Calculated properties

* Ga₃PAs₂ [P3m1]: SevenNet-0 (machine-learned potential) (remark: without LO-TO splitting) maximum zone-center phonon frequency (no LO-TO splitting) 340 cm⁻¹
* alpha-PbO [P4/nmm], +0.75% biaxial strain in the (001) plane: LDA energy relative to the unstrained structure 0.901 meV atom⁻¹, average in-plane stress (σxx + σyy)/2 (tensile > 0) 1.016 GPa
* In₂YAlN₄ (indium yttrium aluminum nitride) [Pm]: PBEsol calculated direct band gap 0.672 eV
* Th₂BiN₂ (thorium bismuth nitride) [I4/mmm]: optB86b-vdW density of states N(E) averaged over approximately EF ± 0.2 eV 0.175 states/eV per atom
* beta-zinc pyrovanadate, ε_[100] = -3.6%, uniaxial: r2SCAN lattice constant a 6.265 Å, lattice constant b 8.617 Å, c-axis lattice parameter 5.006 Å, density 4.345 g cm⁻³, nearest-neighbor distance averaged over all atoms 1.775 Å, minimum first-shell distance around V 1.705 Å
* CuIn₂PS₂ [I4̄m2]: PBE+D3(BJ) (remark: doubtful: differences from other cells or methods may come from unequal k-meshes, smearings or other settings; without LO-TO splitting) maximum zone-center phonon frequency (no LO-TO splitting) 328 cm⁻¹
* LaBiAl₂O₆ (lanthanum bismuth aluminum oxide) [R32], -1% (0001) biaxial strain: r2SCAN+D3(BJ)-ATM volume per atom 11 A^3/atom
* BiVS4 [P2/m], -0.75% uniaxial strain along [010]: PBE+D3(BJ) (remark: doubtful: the average over energy may be far from the value at the Fermi level itself, and can even change the other way) density of states N(E) averaged over approximately EF ± 0.2 eV 0.345 states/eV per atom
* TaMo2N3 [P-3m1], at 6 GPa: r2SCAN density of states N(E) averaged over approximately EF ± 0.2 eV 0.539 states/eV per atom
* HfZrCoP [P21/m], -2.25% uniaxial strain along [100]: PBE volume per atom 16 A^3/atom
* NbTi₃C₄ (niobium titanium carbide) [R3̄m], +2% (0001) biaxial strain: PBE density of states N(E) averaged over approximately EF ± 0.2 eV 0.243 states/eV per atom
* SiPb [I4̄m2]: PBEsol enthalpy of formation 0.5 eV atom⁻¹
* Mg4SeTe3 [P3m1], +0.75% biaxial strain in the (0001) plane: HSE06@PBE calculated direct band gap 2.714 eV
* Sn₂Cu₅Te₇ (tin copper telluride) [C2], ε = -3% along [001], all other strain components zero: PBEsol nearest-neighbor distance averaged over all atoms 2.544 Å, minimum first-shell distance around Cu 2.502 Å, largest Cu–ligand distance in the first coordination shell 2.517 Å
* Sc₃C₂Cl [P3̄m1]: PET-OMAD-S (machine-learned potential) c44 56.75 GPa
* CuP₂ (copper diphosphide) [P2₁/c], +1% (010) biaxial strain: SevenNet-l3i5+D3(BJ) (machine-learned potential) energy relative to the unstrained structure 1.151 meV atom⁻¹, average in-plane stress (σxx + σyy)/2 (tensile > 0) 1.182 GPa
* Ba2SrTi3O9 [P3m1], -1.5% biaxial strain in the (001) plane: MACE-MPA-0 (machine-learned potential) (remark: doubtful: the cells may differ in a second way, such as a distortion that only some of them made, so their differences needn't come from the stated change) energy relative to the unstrained structure 5.137 meV atom⁻¹, average in-plane stress (σxx + σyy)/2 (tensile > 0) -4.578 GPa
* intermetallic BaY₂Zr [P6̄m2], ε_[11̄00] = -1%, uniaxial: PBEsol density of states N(E) averaged over approximately EF ± 0.2 eV 1.352 states/eV per atom, energy relative to the unstrained structure 0.462 meV atom⁻¹, uniaxial stress σ (positive in tension) -0.466 GPa
* SnCdTe₂ (tin cadmium telluride) [P6̄m2], at 4 GPa: r2SCAN density of states N(E) averaged over approximately EF ± 0.2 eV 0.422 states/eV per atom
* ordered Ga₀.₅Al₀.₅Sb [Pmn2₁]: MACE-MPA-0+D3(BJ) (machine-learned potential) enthalpy of formation -0.1 eV atom⁻¹
* La₃MnNi₂Si₇ (lanthanum manganese nickel silicide) [Amm2]: PBE maximum local spin moment 2.390 μB
* intermetallic Ta₆PtAl [Pm3̄]: PBE (remark: doubtful: it includes the strain energy of another functional's geometry) enthalpy of formation -0.3 eV atom⁻¹
* CoCuAl3 [P3m1]: EAM (force field) GH 15.60 GPa, Young's modulus (Voigt–Reuss–Hill average) 44.25 GPa, c11 112.9 GPa, c12 97.33 GPa, c13 64.94 GPa, c33 128.4 GPa
* monoclinic HfO2 [P21/c], -1.5% biaxial strain in the (010) plane: PBE largest O–ligand distance in the first coordination shell 2.253 Å, lattice strain perpendicular to the (010) planes 1.182 %
* HfSiGe₂ [Pm]: LDA (remark: doubtful) volume per atom 20 A^3/atom
* InAsO₄ (indium arsenate) [Cmcm]: PBE electron effective mass m* 0.29 m_e
* Hf₂Mo₂C₃ (hafnium molybdenum carbide) [R3m], +1% (112̄0) biaxial strain: PET-MAD-S 1.6 (machine-learned potential) energy relative to the unstrained structure 3.289 meV atom⁻¹, average in-plane stress (σxx + σyy)/2 (tensile > 0) 4.153 GPa
* intermetallic FeRu [P4/nmm], +1.5% (001) biaxial strain: PBEsol lattice constant a 2.738 Å, c-axis lattice parameter 13.07 Å, density 10.63 g cm⁻³, nearest-neighbor distance averaged over all atoms 2.495 Å, minimum first-shell distance around Fe 2.403 Å, largest Fe–ligand distance in the first coordination shell 3.041 Å
* ordered Mg₀.₂₅Cd₀.₇₅S [R3m], ε_[0001] = +1.6%, uniaxial: PBE (remark: doubtful: the differences between the cells may be largely numerical noise or rounding) electron effective mass m* 0.17 m_e
* ordered PbSe₀.₅Te₀.₅ [R3m]: r2SCAN+rVV10 (remark: without LO-TO splitting) maximum zone-center phonon frequency (no LO-TO splitting) 163 cm⁻¹
* CuS (copper(II) sulfide) [P4₂/mmc]: PBE density of states N(E) averaged over approximately EF ± 0.2 eV 0.399 states/eV per atom, mean Fermi speed 6.103 10⁵ m/s
* WGeSi [C2/m]: PBEsol (remark: doubtful) density of states N(E) averaged over approximately EF ± 0.2 eV 0.164 states/eV per atom